Computed values

* HfZr2Mn3 (P-3m1), spins ferromagnetic: r2SCAN spin polarization near the Fermi level -51.14 %, maximum site-projected spin moment 3.487 Bohr magnetons
* PbOsF6 (R-3m): PBEsol spin polarization near the Fermi level -100 %, single-crystal elastic constant C11 70.03 GPa, single-crystal elastic constant C12 61.26 GPa, single-crystal elastic constant C13 47.78 GPa, single-crystal elastic constant C33 131.4 GPa, single-crystal elastic constant C44 1.78 GPa
* IrRbCsCl4Br2 (I-4m2), +1.2% (001) biaxial strain: PBEsol spin polarization near the Fermi level -63.71 %, maximum site-projected spin moment 0.521 Bohr magnetons, energy difference ΔE with respect to the unstrained lattice 0.479 meV/atom, average in-plane normal stress (+ tensile, − compressive) 0.200 GPa
* Eu4Sb2O (I4/mmm), (001) plane strained biaxially by +2.4%, remaining dimensions unchanged: r2SCAN spin polarization near the Fermi level 98.96 %, maximum site-projected spin moment 6.583 Bohr magnetons
* Pt4NiHg (P4/mmm): r2SCAN (remark: doubtful) spin polarization near the Fermi level -27.04 %
* Ba2NiP2 (I4/mmm), at 2 GPa: r2SCAN spin polarization near the Fermi level -63.58 %, maximum site-projected spin moment 0.969 Bohr magnetons
* AgNiB2Br8 (P-3m1): revTPSS spin polarization near the Fermi level -98.69 %, maximum site-projected spin moment 0.904 Bohr magnetons
* C15 PuNi2 (Fd-3m): LDA spin polarization near the Fermi level 80.49 %, maximum site-projected spin moment 4.435 Bohr magnetons
* barium iron oxide (Ba2FeO5) (I4mm), ↑↑ spin arrangement: PBEsol spin polarization near the Fermi level 60.53 %, maximum site-projected spin moment 1.557 Bohr magnetons
* NbCo6Ti5 intermetallic (Cmmm), at 8 GPa: PBEsol spin polarization near the Fermi level 5.52 %, maximum site-projected spin moment 0.646 Bohr magnetons
* NaTlRuF6 (F-43m): SOGGA11 spin polarization near the Fermi level -100 %, maximum site-projected spin moment 1.492 Bohr magnetons
* Ni2Cu4Al intermetallic (R3m): HSE03 (remark: doubtful) spin polarization near the Fermi level -13.61 %
* cobalt ruthenium nickel silicide (Co3RuNi4Si4) (Pm): r2SCAN spin polarization near the Fermi level -31.35 %, maximum site-projected spin moment 1.302 Bohr magnetons
* NiAgB2F8 (P-3m1): r2SCAN spin polarization near the Fermi level -77.02 %, maximum site-projected spin moment 1.231 Bohr magnetons
* NbMnIn (P63/mmc): r2SCAN (remark: doubtful) spin polarization near the Fermi level 6.53 %
* sodium molybdenum fluoride (NaMoF6) (Fm-3m): r2SCAN spin polarization near the Fermi level 100 %, maximum site-projected spin moment 0.886 Bohr magnetons
* ErV2 intermetallic (P6/mmm): HSE06 spin polarization near the Fermi level 0.42 %, maximum site-projected spin moment 3.015 Bohr magnetons
* FeCo3Al2 intermetallic (P4/mmm), uniaxially strained by +0.5% along [001]: r2SCAN (remark: doubtful) spin polarization near the Fermi level 13.63 %
* manganese titanium vanadium oxide (MnTiVO4) (Cm), +0.8% (010) biaxial strain: r2SCAN spin polarization near the Fermi level -17.68 %, maximum site-projected spin moment 4.368 Bohr magnetons
* V9O17 (P-1), +1.5% biaxial strain in the (001) plane: LDA spin polarization near the Fermi level 68.92 %
* MoRuCo4 (F-43m): PBEsol spin polarization near the Fermi level -42.30 %
* Cr3Fe intermetallic (Cmcm), -1.6% (001) biaxial strain: PBEsol spin polarization near the Fermi level 50.38 %, maximum site-projected spin moment 1.041 Bohr magnetons, energy difference ΔE with respect to the unstrained lattice 8.670 meV/atom, average in-plane normal stress (+ tensile, − compressive) -7.904 GPa
* manganese ruthenium zinc carbide (Mn2RuZnC) (P4/mmm): PBEsol (remark: not the ground state) spin polarization near the Fermi level -31.77 %, Hill shear modulus 96.06 GPa, modulus of elasticity (Hill average) 250.2 GPa, single-crystal elastic constant C11 367.0 GPa, single-crystal elastic constant C12 129.1 GPa, single-crystal elastic constant C13 97.93 GPa
* Ru2NiSn3 intermetallic (Cmmm), using the Fe2NiSn3 cell parameters: BEEF-vdW (remark: doubtful) spin polarization near the Fermi level -18.70 %